Relaxed structures from a DFT study of the reaction As-As + HCl → As-Cl + H-As of one molecule with one As-As bond in amorphous As2Se3

They can include metastable forms, forms that only their symmetry keeps from distorting, and reference structures, such as a clean host or a free molecule. Many lattices were held, and may come from another functional. Learned potentials proposed many of the starting structures, and made any amorphous part.

A cell of the film with the gas or its products, at a minimum along the reaction's path (42 As, 1 Cl, 1 H and 63 Se atoms), relaxed in r2SCAN+rVV10:
107
Lattice="14.5359 -0.3876 0.4641 -0.3827 14.5631 0.4318 0.491 0.4593 14.5734" pbc="T T T"
Se 1.216 2.05 0.321
Se 4.754 6.099 0.414
As 2.526 -0.005 0.451
Se 12.452 13.326 0.834
As 7.339 1.298 1.211
Se 11.552 7.148 1.246
Se 1.565 8.321 1.155
As 6.566 12.265 1.45
Se 8.836 13.127 1.361
As 6.14 8.805 1.896
As 12.985 5.315 1.954
Se 6.009 3.102 2.1
Se 2.951 11.395 2.185
As 2.146 2.949 2.327
As 9.21 4.002 2.313
Se 1.72 5.367 2.291
As 12.884 8.93 2.275
Se 7.984 7.319 2.468
As 4.093 5.761 2.699
Se 10.944 10.379 2.657
Se 5.631 14.124 2.692
Se 11.529 3.709 3.039
As 12.451 12.238 3.027
Se 8.859 1.712 3.058
Se 6.687 10.698 3.309
Se 4.379 8.068 3.414
Se 0.262 2.357 3.644
As 1.378 11.357 4.004
Se 10.713 13.457 4.143
As 6.919 6.378 4.431
Se 13.463 8.112 4.445
Se 2.111 13.508 4.783
As 11.396 6.916 5.01
As 12.002 0.643 5.141
Se 8.813 5.099 5.235
As 1.231 3.687 5.423
Se 2.531 9.958 5.661
Se 12.501 4.884 5.759
Se 7.167 8.293 5.878
Se 6.737 13.618 5.949
Se 2.92 2.071 6.098
Se 9.179 10.648 6.303
As 4.774 12.239 6.339
Se 1.062 6.851 6.374
H 12.144 10.924 6.552
Se 10.261 0.121 6.714
Cl 13.28 14.168 6.656
Se 4.439 5.742 6.903
As 11.061 11.961 6.92
Se 9.43 2.313 7.072
As 1.41 13.335 7.082
Se 10.987 7.853 7.191
Se 8.203 5.274 7.499
As 1.524 10.885 7.603
As 7.867 12.224 7.553
Se 14.258 2.982 7.706
As 8.634 7.683 7.707
As 13.645 5.343 7.833
Se 13.822 9.591 7.757
Se 5.965 10.815 7.957
Se 5.429 2.118 8.123
Se 3.569 13.373 8.13
As 2.492 6.381 8.211
As 3.104 2.799 8.408
As 5.644 7.046 8.531
Se 3.641 8.492 8.741
Se 1.61 1.037 9.325
Se 11.195 11.811 9.31
As 10.15 2.12 9.367
Se 11.281 4.264 9.445
Se 7.125 14.274 9.733
As 12.81 10.076 9.867
Se 5.334 5.287 10.158
As 6.381 1.622 10.27
As 7.987 10.769 10.322
Se 8.262 3.169 10.401
Se 0.326 4.62 10.526
Se 14.421 11.647 10.943
As 1.857 9.431 10.962
As 0.932 2.374 11.25
Se 8.715 6.514 11.461
Se 9.904 9.933 11.546
Se 3.345 11.352 11.474
As 12.489 4.385 11.575
As 3.85 0.649 11.729
Se 3.223 3.027 11.671
Se 6.469 9.406 11.684
As 7.313 12.861 11.661
Se 12.869 13.061 11.991
As 6.439 6.094 12.121
Se 2.889 7.617 12.117
Se 9.469 13.706 12.251
Se 12.032 2.197 12.421
As 8.397 8.504 12.831
Se 6.652 3.859 12.99
Se 14.687 9.205 13.207
Se 1.579 14.266 13.421
Se 4.046 10.852 13.625
Se 5.122 0.769 13.81
As 1.133 7.67 13.8
As 9.734 12.13 14.028
As 12.288 11.913 14.066
Se 10.018 4.215 14.514
Se 13.739 4.475 14.508
As 11.977 2.83 14.796
As 5.067 4.13 14.771
As 2.007 11.075 14.92

A cell of the film after the reaction (42 As, 1 Cl, 1 H and 63 Se atoms), relaxed in r2SCAN+rVV10:
107
Lattice="14.5359 -0.3876 0.4641 -0.3827 14.5631 0.4318 0.491 0.4593 14.5734" pbc="T T T"
As 1.455 10.446 0.374
Se 1.428 1.847 0.494
As 2.387 14.387 0.799
Se 1.483 8.125 1.095
As 7.292 1.274 1.182
Se 11.603 7.11 1.403
As 6.46 12.249 1.589
Se 8.765 13.007 1.567
Se 5.965 3.123 1.995
As 12.997 5.243 2.129
As 5.84 8.868 2.063
Se 2.883 11.219 2.211
As 9.174 3.998 2.333
Se 2.035 5.034 2.519
As 12.936 8.866 2.464
As 2.329 2.586 2.581
Se 7.694 7.371 2.569
As 4.347 5.714 2.68
Se 5.507 14.177 2.699
Se 11.091 10.421 2.909
As 12.735 12.266 2.874
Se 8.775 1.708 3.058
Se 11.45 3.732 3.212
Se 4.103 7.981 3.489
Se 6.411 10.732 3.49
Se 11.527 14.251 3.476
Se 0.252 2.347 3.726
As 1.341 11.26 4.068
Se 13.564 7.949 4.59
Se 1.909 13.521 4.673
As 7.094 6.934 4.854
As 12.165 0.757 5.241
Se 8.536 5.052 5.286
As 11.533 6.855 5.397
Se 9.316 11.922 5.377
As 1.212 3.721 5.482
Se 8.581 8.616 5.778
Se 2.62 10.068 5.796
H 12.184 11.862 5.781
Se 3.07 2.208 6.036
Se 12.58 4.754 5.97
Se 6.675 13.895 5.992
As 4.738 12.399 6.118
Se 10.019 0.209 6.173
As 11.254 10.747 6.282
Se 1.064 6.783 6.591
Se 4.503 5.968 6.886
Cl 13.091 14.035 6.89
As 1.419 13.471 7.034
Se 9.562 2.355 7.088
Se 6.022 10.718 7.327
As 7.892 12.293 7.295
Se 8.183 5.395 7.575
Se 13.91 9.609 7.621
Se 11.396 7.526 7.741
As 1.492 11.055 7.658
Se 14.398 2.815 7.849
As 8.996 7.706 7.942
Se 3.623 13.413 8.014
Se 5.55 2.228 8.091
As 13.713 5.143 8.059
As 2.605 6.384 8.342
As 3.202 2.839 8.363
As 5.705 7.289 8.512
Se 11.015 11.603 8.573
Se 3.619 8.576 8.821
Se 1.781 1.014 9.314
As 10.241 1.911 9.351
Se 11.331 4.071 9.585
As 12.592 10.057 9.582
Se 7.053 14.19 9.668
Se 5.519 5.415 10.02
As 6.421 1.579 10.234
As 7.978 10.771 10.189
Se 8.402 2.968 10.483
Se 0.377 4.582 10.628
Se 14.067 11.668 10.766
As 1.723 9.4 10.906
As 1.05 2.327 11.252
Se 6.414 9.35 11.439
Se 8.824 6.546 11.504
Se 3.15 11.337 11.484
As 3.945 0.653 11.635
Se 9.843 10.061 11.566
As 7.169 12.778 11.591
Se 3.315 3.033 11.681
As 12.542 4.255 11.707
Se 12.32 12.859 11.813
Se 2.801 7.603 12.033
As 6.508 6.142 12.067
Se 9.154 13.791 12.478
Se 12.167 2.069 12.591
As 8.323 8.574 12.735
Se 6.678 3.9 12.895
Se 14.52 9.087 13.141
Se 1.698 14.245 13.351
Se 3.947 10.753 13.579
Se 5.298 0.733 13.67
As 1.021 7.572 13.698
As 12.004 11.726 13.953
As 9.482 12.099 14.145
As 5.039 4.169 14.643
Se 10.064 4.201 14.553
Se 13.769 4.372 14.696
As 11.976 2.763 14.93
Se 5.199 6.598 14.895
Se 12.959 13.564 15.169

A cell of the film after the gas was taken out (42 As and 63 Se atoms), relaxed in r2SCAN+rVV10:
105
Lattice="14.5359 -0.3876 0.4641 -0.3827 14.5631 0.4318 0.491 0.4593 14.5734" pbc="T T T"
Se 4.522 5.958 0.397
As 11.489 2.142 0.453
As 1.554 10.423 0.478
Se 1.288 1.643 0.644
As 2.299 14.233 0.788
As 7.228 1.134 1.2
Se 1.489 8.097 1.17
As 6.437 12.058 1.518
Se 8.703 12.913 1.488
Se 11.341 6.746 1.623
Se 5.858 2.935 2.049
As 5.823 8.596 2.068
As 12.904 5.02 2.331
As 12.694 8.661 2.315
Se 3.007 11.102 2.329
As 9.186 3.764 2.471
Se 1.849 4.849 2.503
Se 7.605 7.024 2.546
Se 10.803 10.184 2.54
Se 5.433 13.978 2.626
As 4.172 5.493 2.738
As 2.121 2.395 2.76
As 12.556 11.905 2.786
Se 8.727 1.458 3.072
Se 11.438 3.377 3.33
Se 6.551 10.507 3.396
Se 4.096 7.782 3.574
Se 11.541 13.836 3.738
Se 0.104 2.161 4.044
As 1.258 10.852 3.975
Se 0.707 13.167 4.484
Se 13.334 8.244 4.603
As 6.952 6.457 4.815
As 11.335 7.113 5.349
As 0.969 3.989 5.424
Se 8.728 4.936 5.402
Se 8.038 8.449 5.666
Se 9.269 11.395 5.684
Se 2.677 10.246 5.843
As 4.838 12.489 5.765
Se 6.764 13.977 5.861
Se 3.113 2.908 5.967
Se 12.419 5.042 6.039
As 12.095 13.881 6.104
Se 10.233 0.156 6.171
Se 1.102 6.977 6.452
As 11.513 11.495 6.534
As 1.186 13.549 6.787
Se 4.529 6.062 6.999
Se 3.504 14.063 7.047
Se 10.435 2.293 7.087
Se 5.868 11.024 7.431
As 7.856 12.441 7.358
Se 11.157 8.067 7.558
Se 8.312 5.414 7.664
As 1.625 11.309 7.708
As 8.755 7.824 7.86
Se 14.09 9.72 7.877
Se 14.407 3.221 7.994
As 13.677 5.53 8.021
Se 5.511 2.4 8.054
As 2.532 6.53 8.298
As 3.199 3.137 8.372
As 5.675 7.386 8.669
Se 3.582 8.678 8.897
Se 11.227 12.035 8.852
Se 1.76 1.239 9.098
As 10.392 1.961 9.498
Se 7.034 14.326 9.618
Se 11.328 4.18 9.768
As 12.757 10.331 9.768
As 7.847 10.857 10.127
As 6.39 1.712 10.18
Se 5.448 5.516 10.165
Se 8.397 3.089 10.299
Se 0.366 4.662 10.766
As 1.726 9.412 10.995
Se 14.254 11.855 10.97
As 1.012 2.353 11.156
Se 9.804 10.096 11.336
Se 8.793 6.586 11.531
Se 6.386 9.424 11.478
As 7.113 12.891 11.527
As 3.889 0.658 11.626
Se 3.194 11.315 11.56
Se 3.254 3.02 11.728
As 12.555 4.275 11.894
Se 12.438 13.047 11.876
Se 2.767 7.592 12.11
As 6.511 6.163 12.213
Se 9.163 13.8 12.381
Se 12.2 2.04 12.646
As 8.364 8.671 12.684
Se 6.702 3.886 12.938
Se 14.532 9.14 13.251
Se 1.612 14.248 13.296
Se 4.017 10.734 13.643
Se 5.207 0.676 13.676
As 0.985 7.582 13.779
As 11.997 11.758 13.894
As 9.472 12.083 14.027
As 4.99 3.981 14.654
Se 10.085 4.065 14.676
Se 13.79 4.196 14.886
Se 12.877 13.528 15.244

A cell of the film with the gas or its products, at a minimum along the reaction's path (42 As, 1 Cl, 1 H and 63 Se atoms), relaxed in r2SCAN+rVV10:
107
Lattice="14.635 -0.0197 0.0833 -0.0248 14.6683 -0.4297 0.09 -0.4382 14.8518" pbc="T T T"
Se 7.122 5.648 -0.094
Se 5.7 11.886 -0.009
As 10.567 9.415 0.24
Se 3.593 5.648 0.343
Se 2.507 13.551 0.464
As 3.425 11.329 0.562
Se 11.959 11.336 0.622
Se 13.753 9.819 0.89
Se 7.718 0.404 0.988
As 9.364 13.398 1.168
As 10.573 1.861 1.433
As 7.021 10.632 1.612
Se 12.662 3.042 1.777
Se 12.689 6.415 1.907
As 10.282 6.578 2.104
Se 0.443 0.969 2.344
Se 6.581 3.403 2.337
Se 1.015 7.835 2.388
Se 10.258 8.958 2.596
As 1.977 14.003 2.759
As 13.343 8.535 2.912
Se 0.538 12.059 2.899
Se 5.269 14.561 2.903
Se 8.283 12.211 2.957
Se 10.797 0.056 3.062
As 7.274 1.236 3.226
Se 3.054 2.892 3.19
Se 6.894 7.211 3.231
Se 0.039 4.711 3.851
As 4.985 4.093 4.007
As 2.164 9.242 4.013
As 12.782 3.2 4.168
Se 10.168 5.632 4.306
As 13.89 0.981 4.5
As 7.751 5.587 4.803
As 7.575 8.91 4.849
Se 12.325 11.919 4.822
As 1.825 3.739 5.123
Se 3.077 7.324 5.167
As 0.057 12.07 5.247
As 4.175 0.742 5.295
Se 5.644 10.073 5.607
Se 5.669 2.61 5.809
Se 0.563 9.725 5.752
Se 0.779 1.804 6.086
Se 10.898 8.833 6.304
Se 5.09 13.635 6.253
As 9.606 2.73 6.423
Se 8.475 0.569 6.519
As 12.977 5.749 6.59
Se 7.805 7.248 6.599
Se 9.322 11.89 6.665
As 11.874 0.112 6.89
As 4.032 8.752 6.873
As 11.551 11.047 6.937
Se 0.469 5.646 7.704
As 9.782 14.049 7.709
As 12.515 7.835 7.787
Se 11.41 2.278 7.927
Se 8.344 4.125 7.987
Se 3.521 13.402 7.985
Se 13.603 14.119 7.98
Se 5.283 7.065 8.082
As 3.613 4.457 8.334
Se 11.45 5.809 8.457
As 6.754 2.427 8.663
Se 5.863 10.974 8.966
As 14.494 3.768 9.194
Se 2.064 2.868 9.382
Se 3.276 6.596 9.415
As 7.061 14.02 9.493
As 7.865 9.705 9.553
As 4.689 0.233 9.915
Se 5.387 3.972 9.899
As 12.307 13.976 10.009
Se 1.789 9.834 10.063
As 9.217 11.751 10.295
Se 7.86 1.551 10.597
Cl 10.514 7.902 10.835
As 12.568 10.714 10.789
As 0.306 8.045 10.874
Se 4.833 11.414 11.039
Se 7.096 6.582 11.275
Se 13.854 12.678 11.284
Se 12.854 1.433 11.392
Se 14.181 4.691 11.447
Se 6.939 8.905 11.592
H 10.378 9.008 11.559
As 3.573 9.423 11.603
Se 7.733 13.088 11.606
Se 9.671 4.465 11.823
Se 3.591 -0.306 11.969
As 1.816 5.067 12.031
Se 10.589 11.095 12.181
As 3.507 2.053 12.473
Se 13.549 9.316 12.453
As 10.785 1.359 12.653
Se 1.501 7.339 12.843
As 8.63 6.237 13.08
Se 2.46 10.863 13.232
As 5.299 4.509 13.498
Se 10.997 3.566 13.582
Se 5.427 2.15 13.919
Se 1.725 1.956 14.092
As 1.561 4.32 14.424
Se 11.659 0.108 14.525
Se 8.481 9.86 14.526

A cell of the film with the gas or its products, at a minimum along the reaction's path (42 As, 1 Cl, 1 H and 63 Se atoms), relaxed in r2SCAN+rVV10:
107
Lattice="14.635 -0.0197 0.0833 -0.0248 14.6683 -0.4297 0.09 -0.4382 14.8518" pbc="T T T"
Se 6.429 6.761 -0.138
Se 5.545 12.164 0.009
As 10.47 9.729 0.132
Se 3.351 5.717 0.401
Se 2.306 13.552 0.376
Se 11.935 11.595 0.458
Se 13.683 10.031 0.714
As 3.353 11.407 0.651
Se 7.56 0.622 0.902
As 9.23 13.656 1.172
As 10.546 2.046 1.351
As 7.003 10.817 1.412
Se 12.548 3.307 1.844
Se 12.618 6.68 1.956
As 10.208 6.893 2.004
Se 0.346 1.136 2.246
Se 6.185 3.566 2.224
Se 0.918 8.029 2.338
Se 10.112 9.286 2.502
As 1.892 14.169 2.655
As 13.293 8.851 2.808
Se 0.479 12.207 2.89
Se 8.11 12.388 2.895
Se 10.544 0.381 3.135
As 7.07 1.483 3.121
Se 6.812 7.351 3.247
Se 5.148 0.031 3.329
Se 2.853 3.119 3.344
As 2.117 9.378 3.967
As 4.845 4.24 4.119
Se 10.101 5.784 4.141
As 12.597 3.2 4.235
Se 14.398 4.812 4.228
As 13.765 0.999 4.391
As 7.713 5.631 4.682
Se 12.31 12.015 4.74
As 7.55 8.942 4.943
Se 2.997 7.392 5.024
As 0.021 12.201 5.24
As 4.108 0.838 5.346
As 1.581 3.794 5.319
Se 0.544 9.863 5.737
Se 5.673 2.662 5.785
Se 5.613 10.081 5.752
Se 0.631 1.708 6.049
Se 11.005 8.771 6.02
Se 9.245 11.848 6.331
Se 5.042 13.676 6.263
Se 8.388 0.574 6.377
As 9.586 2.711 6.361
Se 7.753 7.17 6.587
As 11.904 0.088 6.823
As 3.944 8.678 6.838
As 11.45 11.01 6.757
As 12.467 5.542 7.133
As 9.725 13.963 7.454
As 12.544 7.923 7.679
Se 11.297 2.189 7.949
Se 8.327 4.079 7.935
Se 0.109 5.345 7.902
Se 5.169 6.912 7.954
Se 3.605 13.36 8.098
Se 13.418 13.963 8.078
As 3.591 4.232 8.236
As 6.751 2.372 8.647
Se 11.267 6.421 9.031
Se 5.784 10.733 9.079
Se 3.116 6.386 9.216
Se 2.091 2.594 9.292
As 14.453 3.341 9.296
As 7.765 9.361 9.281
As 7.305 13.86 9.342
Se 5.407 4.014 9.818
As 9.337 11.22 9.914
As 11.874 13.864 9.943
As 4.979 0.109 9.972
Se 2.273 9.607 10.14
Se 7.984 1.415 10.495
As 12.63 10.452 10.504
As 0.601 7.944 10.778
Se 7.899 6.134 11.227
Se 12.566 1.283 11.349
Se 7.035 8.351 11.345
Se 8.17 12.806 11.332
Se 5.305 11.102 11.368
Se 13.23 12.581 11.431
Se 14.169 4.273 11.548
Se 10.497 9.864 11.489
As 1.796 4.823 11.999
As 3.785 9.267 11.966
Se 4.269 -0.272 12.216
Se 13.829 9.337 12.251
As 3.736 2.084 12.389
H 12.5 7.681 12.635
As 10.619 1.303 12.754
Cl 11.796 6.566 12.822
Se 1.529 7.1 12.826
As 4.949 5.107 13.351
Se 2.386 10.67 13.352
Se 5.74 2.835 13.523
As 8.622 6.39 13.508
Se 11.127 3.514 13.578
Se 2.15 1.81 14.187
Se 8.935 4.102 14.251
Se 8.486 10.367 14.322
As 1.507 4.104 14.399
Se 11.581 0.063 14.603

A cell of the film with the gas or its products, at a minimum along the reaction's path (42 As, 1 Cl, 1 H and 63 Se atoms), relaxed in r2SCAN+rVV10:
107
Lattice="14.635 -0.0197 0.0833 -0.0248 14.6683 -0.4297 0.09 -0.4382 14.8518" pbc="T T T"
As 10.583 9.678 -0.093
Se 5.604 11.982 0.116
Se 4.121 5.525 0.281
Se 2.428 13.503 0.509
Se 13.743 9.909 0.577
As 3.362 11.289 0.649
Se 12.004 11.472 0.687
Se 7.669 0.318 1.052
As 9.35 13.359 1.264
Se 12.812 6.388 1.36
As 7.057 10.563 1.454
As 10.513 1.843 1.575
As 10.421 6.503 1.593
Se 12.627 2.956 1.96
Se 1.089 7.782 2.072
Se 6.209 3.141 2.222
Se 10.258 8.842 2.167
Se 0.399 0.937 2.456
As 13.409 8.453 2.487
As 1.896 13.904 2.812
Se 6.888 7.075 2.857
Se 0.379 12.019 2.851
Se 8.256 12.053 2.965
Se 5.21 14.387 3.028
Se 10.684 0.054 3.221
As 7.15 1.167 3.266
Se 2.913 2.971 3.344
Se 10.296 5.637 3.836
As 2.062 9.235 3.769
As 4.938 4.031 4.076
Se 14.461 4.744 4.13
As 12.689 3.111 4.343
As 7.88 5.404 4.287
As 7.659 8.696 4.524
As 13.919 0.957 4.659
Se 3.145 7.32 4.763
Se 12.228 11.944 4.848
As 1.689 3.863 5.261
As 14.603 11.858 5.29
As 4.175 0.607 5.425
Se 5.827 9.959 5.406
Se 0.358 9.46 5.457
Se 5.665 2.508 5.824
Se 0.787 1.854 6.213
Se 7.817 6.939 6.179
Se 10.954 8.803 6.156
As 9.598 2.7 6.439
Se 5.218 13.569 6.38
As 4.048 8.715 6.49
Se 8.444 0.555 6.644
Se 9.284 11.866 6.815
As 11.816 0.13 6.915
As 11.511 11 6.944
As 12.619 5.543 6.967
Se 5.141 6.922 7.705
As 12.427 7.843 7.8
As 9.789 14.033 7.815
Se 8.267 4.147 7.868
Se 0.192 5.415 7.903
Se 13.642 14.161 7.872
Se 11.372 2.287 7.996
As 3.568 4.324 8.199
Se 3.791 13.3 8.216
As 6.736 2.488 8.709
Se 11.184 6.08 8.819
Se 3.133 6.58 9.018
Se 6.006 10.555 9.115
As 7.388 8.539 9.157
Se 2.16 2.74 9.41
As 14.511 3.455 9.378
Se 5.385 4.191 9.787
Cl 9.594 8.984 9.787
As 7.175 14.209 9.792
As 12.443 13.732 9.916
As 4.767 0.276 10.122
Se 1.846 9.721 10.186
As 12.332 10.578 10.534
Se 7.996 1.786 10.608
Se 14.116 12.215 10.73
As 0.319 7.861 10.79
As 8.864 11.638 10.819
Se 7.96 5.881 11.195
Se 6.559 7.792 11.239
Se 5.113 10.969 11.248
Se 13.037 1.02 11.607
Se 3.543 14.21 11.631
Se 14.371 4.34 11.653
H 8.147 10.582 11.65
As 3.508 9.188 11.821
Se 7.669 13.412 11.97
As 1.969 5.048 12.091
Se 13.159 8.927 12.067
Se 10.807 4.918 12.243
Se 10.871 11.576 12.204
As 3.504 1.907 12.545
As 10.907 1.269 12.731
Se 1.273 7.23 12.914
As 8.992 6.142 13.326
Se 2.428 10.774 13.302
As 5.751 4.283 13.38
Se 5.63 1.911 13.678
Se 11.516 3.351 13.826
Se 8.486 10.183 14.319
Se 1.953 1.972 14.374
As 1.976 4.357 14.543
Se 7.787 4.479 14.646
Se 11.574 0.025 14.688

A cell of the film after the reaction (42 As, 1 Cl, 1 H and 63 Se atoms), relaxed in r2SCAN+rVV10:
107
Lattice="14.635 -0.0197 0.0833 -0.0248 14.6683 -0.4297 0.09 -0.4382 14.8518" pbc="T T T"
As 10.577 9.717 -0.058
Se 5.598 12.005 0.097
Se 4.111 5.626 0.343
Se 2.443 13.602 0.557
Se 13.714 9.952 0.652
As 3.346 11.375 0.67
Se 11.973 11.519 0.744
Se 7.628 0.388 1.075
As 9.306 13.419 1.267
Se 12.801 6.42 1.416
As 7.034 10.597 1.464
As 10.487 1.896 1.601
As 10.406 6.538 1.609
Se 12.615 2.984 1.98
Se 1.058 7.825 2.119
Se 6.124 3.187 2.208
Se 10.242 8.873 2.2
Se 0.384 0.993 2.501
As 13.373 8.485 2.554
Se 6.859 7.172 2.888
Se 0.389 12.082 2.88
As 1.897 13.976 2.861
Se 8.232 12.092 2.965
Se 5.239 14.432 3.11
Se 10.652 0.091 3.231
As 7.133 1.267 3.282
Se 2.882 3.033 3.386
Se 10.243 5.639 3.837
As 2.05 9.287 3.794
As 4.911 4.103 4.089
Se 14.436 4.802 4.168
As 7.822 5.464 4.292
As 12.664 3.168 4.362
As 7.645 8.76 4.575
As 13.899 1.019 4.7
Se 3.14 7.379 4.797
Se 12.223 11.984 4.858
As 1.663 3.924 5.304
As 14.595 11.918 5.316
As 4.168 0.691 5.469
Se 0.367 9.524 5.5
Se 5.823 10.024 5.475
Se 5.662 2.597 5.843
Se 7.797 6.974 6.201
Se 10.935 8.842 6.16
Se 0.762 1.915 6.257
Se 5.188 13.65 6.439
As 9.58 2.75 6.451
As 4.032 8.773 6.531
Se 8.421 0.607 6.658
Se 9.265 11.91 6.809
As 11.793 0.169 6.932
As 11.489 11.038 6.949
As 12.607 5.59 6.996
Se 5.126 6.982 7.746
As 12.408 7.894 7.811
As 9.762 14.072 7.824
Se 8.263 4.2 7.89
Se 0.177 5.486 7.946
Se 13.613 14.202 7.901
Se 11.364 2.334 7.996
As 3.561 4.381 8.245
Se 3.77 13.381 8.285
As 6.729 2.542 8.728
Se 11.166 6.138 8.842
Se 3.128 6.635 9.07
Se 5.999 10.637 9.135
As 7.384 8.622 9.164
Se 2.142 2.799 9.447
As 14.498 3.534 9.43
Se 5.386 4.243 9.824
Cl 9.593 9.069 9.781
As 7.173 14.263 9.827
As 12.426 13.798 9.957
As 4.77 0.348 10.185
Se 1.882 9.793 10.21
Se 8.019 1.837 10.605
As 12.353 10.641 10.579
As 0.35 7.941 10.828
Se 14.113 12.302 10.776
As 8.885 11.709 10.85
Se 7.961 5.962 11.208
Se 6.567 7.879 11.253
Se 5.142 11.058 11.28
Se 13.017 1.096 11.634
Se 14.377 4.418 11.708
H 8.152 10.652 11.665
Se 3.571 14.293 11.713
As 3.526 9.289 11.871
Se 7.696 13.486 12.007
As 1.981 5.114 12.134
Se 13.206 9.014 12.123
Se 10.797 4.971 12.257
Se 10.877 11.612 12.252
As 3.488 1.998 12.584
As 10.885 1.342 12.757
Se 1.308 7.307 12.949
As 9.006 6.237 13.333
Se 2.413 10.871 13.327
As 5.73 4.442 13.41
Se 5.653 2.06 13.64
Se 11.496 3.418 13.859
Se 8.473 10.195 14.334
Se 1.991 2.052 14.456
As 1.975 4.44 14.594
Se 11.533 0.077 14.707
Se 7.763 4.629 14.685

A cell of the film after the gas was taken out (42 As and 63 Se atoms), relaxed in r2SCAN+rVV10:
105
Lattice="14.635 -0.0197 0.0833 -0.0248 14.6683 -0.4297 0.09 -0.4382 14.8518" pbc="T T T"
Se 5.585 11.877 -0.247
As 10.543 9.553 0.041
Se 2.476 13.675 0.418
Se 4.033 5.94 0.47
As 3.341 11.425 0.506
Se 11.914 11.461 0.49
Se 13.734 9.983 0.752
Se 7.537 0.5 1.008
As 9.164 13.468 1.208
As 6.973 10.551 1.251
As 10.395 1.897 1.695
Se 12.709 6.523 1.759
As 10.311 6.642 1.943
Se 12.478 3.095 2.039
Se 6.118 3.469 2.216
Se 0.983 7.919 2.221
Se 0.411 1.124 2.378
Se 10.144 9.032 2.377
As 13.341 8.655 2.747
As 1.989 14.154 2.72
Se 8.008 12.094 2.814
Se 0.575 12.185 2.861
As 7.111 1.476 3.199
Se 6.88 7.218 3.2
Se 10.523 0.032 3.26
Se 5.245 -0.027 3.464
Se 2.85 3.213 3.452
As 2.178 9.292 3.838
As 4.906 4.262 4.161
Se 10.234 5.754 4.179
As 12.62 3.146 4.429
Se 14.358 4.813 4.364
As 13.873 0.985 4.557
As 7.825 5.56 4.668
Se 12.404 11.992 4.732
Se 3.074 7.321 4.912
As 7.605 8.862 4.851
As 0.118 12.111 5.211
As 4.117 0.876 5.389
As 1.588 3.866 5.448
Se 0.609 9.745 5.61
Se 5.66 10.029 5.597
Se 5.704 2.685 5.838
Se 11.081 8.753 6.014
Se 0.704 1.758 6.209
Se 9.309 11.866 6.208
Se 4.938 13.704 6.336
Se 8.39 0.597 6.493
As 9.657 2.698 6.488
Se 7.801 7.127 6.539
As 3.978 8.653 6.713
As 11.487 11.009 6.734
As 11.94 0.083 6.967
As 12.436 5.561 7.431
As 9.726 13.902 7.494
As 12.677 7.986 7.652
Se 5.19 6.92 7.899
Se 8.399 4.116 8.011
Se 11.322 2.15 8.117
Se 0.105 5.352 8.108
Se 3.474 13.543 8.17
Se 13.399 13.921 8.241
As 3.614 4.256 8.348
As 6.792 2.425 8.706
Se 5.6 10.916 8.826
As 7.581 9.555 9.107
Se 3.151 6.466 9.199
Se 11.41 6.739 9.26
As 7.221 13.881 9.331
Se 2.142 2.677 9.518
As 14.51 3.429 9.644
As 9.231 11.313 9.83
Se 5.462 4.072 9.897
As 4.937 0.229 10.007
Se 1.826 9.633 10.079
As 11.834 13.834 10.104
Se 8.012 1.392 10.507
As 12.542 10.332 10.527
As 0.415 7.797 10.928
Se 7.693 6.474 10.953
Se 4.918 11.304 11.05
Se 6.803 8.653 11.18
Se 10.319 9.811 11.335
Se 8.032 12.789 11.321
Se 12.564 1.196 11.601
Se 13.11 12.432 11.564
As 3.515 9.418 11.755
Se 14.407 4.316 11.928
Se 10.172 4.583 11.886
As 2.04 5.004 12.232
Se 4.235 -0.167 12.253
Se 13.448 9.025 12.311
As 3.957 2.212 12.559
As 9.084 6.507 12.888
As 10.569 1.393 12.957
Se 1.547 7.262 12.983
Se 2.289 10.903 13.23
As 5.599 5.088 13.401
Se 6.101 2.748 13.54
Se 11.132 3.58 13.801
Se 8.541 10.137 14.215
Se 2.569 2.045 14.521
Se 7.555 5.751 14.623
As 2.065 4.375 14.692
Se 11.508 0.161 14.789
